Calculated properties

| Formula | System | Method | Remark | Result |
|---|---|---|---|---|
| clean m-HfO2(-111) | Cl atom (bonded to Ti) of intact adsorbed TiCl4, adsorbate coverage of 0.76 per nm² | HSE06 ΔSCF on r2SCAN+rVV10 geometries | its lab check passed, but had no case like this | Cl 2p3/2 core-level binding energy (CLBE, from the surface's pre-adsorption vacuum level, aligned to one measured peak) 204.41 eV |
| uncovered (0001) face of ruthenium | Cl atom (in Cl2Si; bonded to Si, and to Ru of the surface) of reacted SiH2Cl2 (split into Cl2Si (on Ru) and 2 × H (on Ru)), adsorbate coverage of 0.99 per nm² | RPBE ΔSCF on r2SCAN+rVV10 geometries | its lab check passed, but had no case like this; other products may be lower | Cl 2p3/2 binding energy (referenced to the Fermi level, calibrated to one measured line) 198.88 eV |
| pristine RuAl (110) facet | Cl atom (in ClIn; bonded to In, and to Ru of the surface) of reacted InCl3 (split into ClIn (on Ru) and 2 × Cl (on Al and Ru)), adsorbate coverage of 1.00 per nm² | PBEsol ΔSCF on r2SCAN+rVV10 geometries | its lab check passed, but had no case like this; other products may be lower | Cl 2p3/2 binding energy (referenced to the Fermi level, calibrated to one measured line) 198.25 eV |
| uncovered (111) face of iridium | Cl atom (bonded to 3 Ir of the surface; one of 2 alike) of the adsorbed product of the step SiH2Cl* → SiH2* + Cl* (earlier: SiH2Cl2 dissociates at its bond to Cl), adsorbate coverage of 0.98 per nm² | RPBE ΔSCF on r2SCAN+rVV10 geometries | its lab check passed, but had no case like this; one H had left the Si atom beforehand, which the equation doesn't show; the product may have lower forms | Cl 2p3/2 binding energy (referenced to the Fermi level, calibrated to one measured line) 198.73 eV |
| bare α-Al2O3(0001) | Cl atom (bonded to O of the surface) of reacted Cl2 (split into Cl (on O) and Cl (on Al)), coverage 0.73 per nm² | HSE06 ΔSCF on r2SCAN+rVV10 geometries | its lab check passed, but had no case like this; other products may be lower; less sure, as electrons probably drifted into a level that the hole pulls down | Cl 2p3/2 core-level binding energy (CLBE, from the surface's pre-adsorption vacuum level, aligned to one measured peak) 205.78 eV |
| a-InGaZnO4 (6.9 OH/nm²) | Cl atom (bonded to Zn, and to Zn of the surface) of intact adsorbed ZnCl2, adsorbate coverage of 0.86 per nm² | PBEsol ΔSCF on r2SCAN+rVV10 geometries | its lab check passed, but had no case like this; one small patch, and a learned potential made the glass; the surface is metastable, as it has a lower form; a bond of the surface opens | Cl 2p3/2 core-level binding energy (CLBE, from the surface's pre-adsorption vacuum level, aligned to one measured peak) 203.90 eV |
| p(2×1)-O/Mo(110) (0.5 ML, threefold hollow) | Cl atom (in Cl4Mo; bonded to Mo, and to Mo of the surface) of reacted MoCl5 (split into Cl4Mo (on Mo and O) and Cl (on Mo)), adsorbate coverage of 0.89 per nm² | PBEsol ΔSCF on r2SCAN+rVV10 geometries | its lab check passed, but had no case like this; other products may be lower | Cl 2p3/2 binding energy (referenced to the Fermi level, calibrated to one measured line) 198.76 eV |
| bare W(110) | Cl atom (bonded to 3 W of the surface) of reacted ClF3 (split into Cl (on W) and 3 × F (on W)), coverage 0.88 per nm² | PBEsol ΔSCF on r2SCAN+rVV10 geometries | its lab check passed, but had no case like this; other products may be lower | Cl 2p3/2 binding energy (referenced to the Fermi level, calibrated to one measured line) 199.70 eV |
| uncovered (111) face of copper | Cl atom (bonded to Mo) of intact adsorbed MoCl5, adsorbate coverage of 1.14 per nm² | PBEsol ΔSCF on r2SCAN+rVV10 geometries | its lab check passed, but had no case like this; a charge-transfer final state, so the main line may lie higher; may include a change of magnetic state | Cl 2p3/2 binding energy (referenced to the Fermi level, calibrated to one measured line) 197.44 eV |
| 2×1-reconstructed Si(100) slab with both atoms of every dimer singly H-terminated | Cl atom (in Cl2Si; bonded to Si; one of 2 alike) of reacted SiCl2 (inserted into a surface Si-Si bond), adsorbate coverage of 0.85 per nm² | PBEsol ΔSCF on r2SCAN+rVV10 geometries | its lab check passed, but had no case like this; other products may be lower | Cl 2p3/2 core-level binding energy (CLBE, from the surface's pre-adsorption vacuum level, aligned to one measured peak) 203.89 eV |
| α-cristobalite SiO2(101) with 4.9 single silanols per nm² | Cl atom (in BClH2N; bonded to B) of the adsorbed product of the step O-BCl2* + NH3 → O-BCl(NH2)* + HCl (earlier: BCl3 binds at O-H and loses Cl as HCl), coverage 0.61 per nm² | PBEsol ΔSCF on r2SCAN+rVV10 geometries | its lab check passed, but had no case like this; the product may have lower forms | Cl 2p3/2 core-level binding energy (CLBE, from the surface's pre-adsorption vacuum level, aligned to one measured peak) 205.79 eV |
| NH2/NH-terminated β-Si3N4(0001) with 6.0 NH2 nm⁻² and 6.0 NH nm⁻² | Cl atom (bonded to Ta; accepting an H bond from N; one of 4 alike) of intact adsorbed TaCl5, adsorbate coverage of 0.67 per nm² | PBEsol ΔSCF on r2SCAN+rVV10 geometries | its lab check passed, but had no case like this; a bond of the surface opens | Cl 2p3/2 core-level binding energy (CLBE, from the surface's pre-adsorption vacuum level, aligned to one measured peak) 202.04 eV |
| gaseous aluminium trichloride dimer (Al2Cl6) | Cl atom (bonded to Al; one of 4 alike), single molecule in vacuum | PBEsol ΔSCF on r2SCAN+rVV10 geometries | its lab check passed, but lacked some of these elements | Cl 2p3/2 CEBE (vs. vacuum, calibrated to one measured line) 206.16 eV; Cl 2p3/2 BE shift (reference: Cl attached to H in HCl vapor) -1.23 eV |
| pristine NiSi(010) in the Pnma setting with b as the smallest lattice parameter | Cl atom (bonded to Si of the surface) of reacted HCl (split into Cl (on Si) and H (on Si)), adsorbate coverage of 0.89 per nm² | RPBE ΔSCF on r2SCAN+rVV10 geometries | its lab check passed, but had no case like this; the thin slab distorts; the surface is metastable, as it has a lower form; other products may be lower | Cl 2p3/2 binding energy (referenced to the Fermi level, calibrated to one measured line) 198.64 eV |
| clean Ge(100)-p(2×2) with buckled dimers | Cl atom (bonded to Ge of the surface; one of 2 alike) of reacted Cl2 (split into 2 × Cl (on Ge)), adsorbate coverage of 0.78 per nm² | PBEsol ΔSCF on r2SCAN+rVV10 geometries | other products may be lower | Cl 2p3/2 core-level binding energy (CLBE, from the surface's pre-adsorption vacuum level, aligned to one measured peak) 203.07 eV |
| uncovered (111) face of rhodium | Cl atom (bonded to Si; one of 2 alike) of intact adsorbed Si2Cl6, adsorbate coverage of 1.01 per nm² | RPBE ΔSCF on r2SCAN+rVV10 geometries | its lab check passed, but had no case like this; at best metastable, as a reacted form is lower; a charge-transfer final state, so the main line may lie higher | Cl 2p3/2 binding energy (referenced to the Fermi level, calibrated to one measured line) 199.71 eV |
| pristine NiAl (110) facet | Cl atom (bonded to Ti, and to Al of the surface; one of 4 alike) of intact adsorbed TiCl4, adsorbate coverage of 1.08 per nm² | PBEsol ΔSCF on r2SCAN+rVV10 geometries | its lab check passed, but had no case like this | Cl 2p3/2 binding energy (referenced to the Fermi level, calibrated to one measured line) 198.79 eV |
| bare CoSi2(111), ending in a Si-Co-Si trilayer | Cl atom (bonded to Si and Co of the surface) of adsorbed atomic Cl, coverage 0.91 per nm² | PBEsol ΔSCF on r2SCAN+rVV10 geometries | its lab check passed, but had no case like this | Cl 2p3/2 binding energy (referenced to the Fermi level, calibrated to one measured line) 198.87 eV |
| (111) facet of Y2O3 in the bixbyite structure, hydroxylated to 3.1 bridging OH per nm² | Cl atom (in Cl3Hf; bonded to Hf, and to Y of the surface) of the adsorbed product of the step O-H* + HfCl4 → O-HfCl3* + HCl, adsorbate coverage of 0.52 per nm² | HSE06 ΔSCF on r2SCAN+rVV10 geometries | its lab check passed, but had no case like this; the product may have lower forms | Cl 2p3/2 core-level binding energy (CLBE, from the surface's pre-adsorption vacuum level, aligned to one measured peak) 202.82 eV |